First-principles data

[Ni(C2H4NO2)(OH)(H2O)3](aq), octahedral, triplet, ligand bound by 1 amine N and 1 carboxyl O; ligand, in any protonation state: glycinate by ωB97M-V/SMD//B3LYP-D4 with no outer waters → energy of the highest occupied molecular orbital -9.146 eV, E(LUMO) (may correspond to a diffuse state) 0.650 eV, solvation energy ΔE_solv in implicit solvent -194.4 kJ/mol, dipole magnitude 9.73 D
gadolinium-doped tetragonal Hf0.5Zr0.5O2 (space group P42/nmc) with Gd on 12.5% of its cation sites and compensating vacancies on 3.12% of its O sites, lattice-matched to the polar phase's (111) plane under 0% biaxial strain, own minimum-energy orientation, cation disorder from a single Hf14Zr14Gd4O62 SQS by r²SCAN+rVV10 (remark: not checked against measurements; the tetragonal cell is distorted, and is tetragonal only on average; nearer to cubic than to tetragonal) → minimum pseudocubic lattice parameter 5.133 Å, b_pc (a_pc ≤ b_pc ≤ c_pc) 5.144 Å, largest pseudocubic lattice parameter 5.161 Å
hexafluorobutadiene adsorbed on Si(100)-(2×1), with one H on each dimer atom, coverage 0.85 per nm², reacted: split into C4F5 (on Si) and F (on Si), 1 C-F bond opened by HSE06-D3//r²SCAN+rVV10 (remark: not checked against measurements; other products may be lower) → reactive chemisorption energy, gas-phase reference (negative = exothermic) -2.36 eV
OH-terminated α-cristobalite SiO2(101) with 4.9 single Si-OH groups per nm², band of the Hf-N stretch of N bonded to two C and Hf (mixed with the rock of CH3 bonded to N; the 2nd highest in wavenumber of 3 such; one mode per cell) at the reacting site after the step O-H* + Hf(NEtMe)4 → O-Hf(NEtMe)3* + HNEtMe, in-plane cell area of 1.6 nm² by r²SCAN+rVV10 (remark: not checked against measurements; the product may have lower forms) → integrated IR absorption intensity per cell, polarised along the surface normal 2.0 km/mol
gas-phase dissociation SiMe3(NH2) → SiMe3 + NH2 by CCSD(T)//ωB97X-D3(BJ) (remark: not checked against measurements) → BDE at 0 K 4.64 eV
gaseous GaFI, name: fluoroiodogallium by ωB97M-V//ωB97X-D3(BJ) (remark: not checked against measurements; probably a little low, as the bonds to iodine come out too short) → VEA 2.46 eV, vertical detachment energy (VDE) of the anion 3.42 eV
clean W(110), ordered monolayer of the amine C12H27N (R-NH2 → RNH2*, R = dodecyl) by r²SCAN+rVV10 on rev-vdW-DF2 geometries (remark: this kind of calculation missed its lab check) → grafting density giving the lowest per-molecule energy (of 3.54, 4.04 and 4.72) 3.54 molecules/nm²
the reaction Co(CH3C(O)CHC(CH2)O)(acac)2* → Co(acac)2* + CH3C(O)CHC(CH2)O* on Si-terminated CoSi2(111), acac: acetylacetonate by rev-vdW-DF2 (remark: this method missed its lab check; no saddle, as the path falls straight to the products; the top lies below the separated reactants or products) → peak energy of the proposed reaction pathway with respect to the adsorbed reactant -0.06 eV